Calculated properties

[r²SCAN+U+rVV10] KSrMnCl6 (C2/c): quadrupole coupling size (Sr) = 38.2 MHz, highest NQR line (Sr) = 6.37 MHz, field gradient Vzz (Mn) = -5.25 ×10²¹ V/m², field gradient's asymmetry (Mn) = 0.05, quadrupole coupling size (Mn) = 41.9 MHz, highest NQR line (Mn) = 12.6 MHz
[r²SCAN] TiTaNb₄ (C2/m, No. 12): quadrupole coupling size (Ta) = 292 MHz, highest NQR line (Ta) = 62.2 MHz
[r²SCAN] GaV2S4 (Imm2): quadrupole coupling size (V) = 5.66 MHz, highest NQR line (V) = 1.12 MHz
[r²SCAN] KPdHfF₇ (Pnna, No. 52): quadrupole coupling size (Hf) = 791 MHz, highest NQR line (Hf) = 153 MHz
[r²SCAN] Rb2KAgF6 (I4/m): quadrupole coupling size (K) = 0.444 MHz, highest NQR line (K) = 0.222 MHz, field gradient Vzz (Ag) = 0.73 ×10²¹ V/m², field gradient's asymmetry (Ag) = 0.00
[r²SCAN] Rb₄K₂Be₂O₅ (C2/m, No. 12): quadrupole coupling size (Be) = 1.54 MHz, highest NQR line (Be) = 0.774 MHz
[r²SCAN] NaNbSeS (P63mc): quadrupole coupling size (S) = 3.04 MHz, highest NQR line (S) = 1.52 MHz
[r²SCAN] Ba₂(BO₃)Br (P3̄m1, No. 164): quadrupole coupling size (O) = 3.02 MHz, highest NQR line (O) = 0.814 MHz, field gradient Vzz (Br) = 1.03 ×10²¹ V/m², field gradient's asymmetry (Br) = 0.00, quadrupole coupling size (Br) = 7.70 MHz, highest NQR line (Br) = 3.85 MHz
[r²SCAN] Nb₂MnFe₃ (R3̄m, No. 166): quadrupole coupling size (Mn) = 14.8 MHz, highest NQR line (Mn) = 4.45 MHz, field gradient Vzz (Fe) = -3.44 ×10²¹ V/m², field gradient's asymmetry (Fe) = 0.26
[r²SCAN] La₂VRh₃As₄ (P4̄m2, No. 115): quadrupole coupling size (V) = 0.616 MHz, highest NQR line (V) = 0.132 MHz
[r²SCAN] Ba₃CaGa₄ (C2/m, No. 12): quadrupole coupling size (Ga) = 19.2 MHz, highest NQR line (Ga) = 9.91 MHz
[r²SCAN] Mg₂Rh₃In₂ (R3̄m, No. 166): quadrupole coupling size (In) = 221 MHz, highest NQR line (In) = 36.8 MHz